| Formula | Symmetry | lab value | Method | Remark | Formation energy from the elements [eV atom⁻¹] |
|---|---|---|---|---|---|
| GaAlInP2As | Cm | - | LAK | doubtful: it includes the strain energy of another functional's geometry | -0.53 |
| α-cristobalite silicon dioxide | - | formation enthalpy = -909.5 kJ/mol (α-cristobalite, 298 K) | MACE-MPA-0+D3(BJ) (machine-learned potential) | - | -2.99 |